GGA-PBEsol run on fcc platinum, Li substitutional, 1 in 27 finished: DOS within ~0.4 eV of EF = 1.345 states/eV per atom
GGA-PBE run on ScInGa2O6 (Cm) finished: E_form = -2.2 eV per atom
GGA-PBEsol run on Sc2AlAs3(001) (Immm), 5.7 Å film (remark: doubtful: it includes the strain energy of another functional's geometry) finished: surface formation energy = 1.4 J/m^2
PET-OMAD-S (machine-learned potential) run on galena (lead sulphide) (Fm-3m), (110) slab, 12.5 Å film finished: surface formation energy = 0.4 J/m^2
DFT-LDA run on ScCu2GaO4(11-20) (P-3m1), 6.2 Å film (remark: doubtful: it includes the strain energy of another functional's geometry) finished: surface formation energy = 1.1 J/m^2
r2SCAN+rVV10 run on Si5C3 (P-43m), neutral C interstitial, 32-atom cell, C-rich (remark: doubtful: it includes the strain energy of another functional's geometry) finished: E_f = 1.6 eV
PET-OMat-S (machine-learned potential) run on Pb4SnSe5 (I4/mmm), (100) surface, 6.4 Å film finished: surface formation energy = 0.5 J/m^2
PET-OMAD-S (machine-learned potential) run on ordered Sn0.25Si0.25Ge0.5 (P-4m2) finished: alloy formation enthalpy from the F-43m parent compounds SiGe and SnGe = 38.45 meV/atom
r²SCAN run on LiSb (P4/mmm), substitutional Au impurity at the Li site, 1 in 16 (remark: doubtful) finished: DOS within ~0.4 eV of EF = 0.339 states/eV per atom
GGA-PBEsol run on L12 lanthanum tristannide, substitutional Ce impurity at the La site, 1 in 8 finished: DOS within ~0.4 eV of EF = 0.707 states/eV per atom
HSE run on ordered W0.5Mo0.5Se2 (C2/m), atomically thin sheet, 2 layers finished: VBM depth below vacuum = 5.4 eV
GGA-PBE run on CuAu-ordered In0.5Ga0.5Sb, neutral Ga antisite on the In site, 32-atom cell finished: mean radial displacement of the defect's first coordination shell (positive outward) = -0.128 Å, largest displacement magnitude among host-lattice atoms = 0.128 Å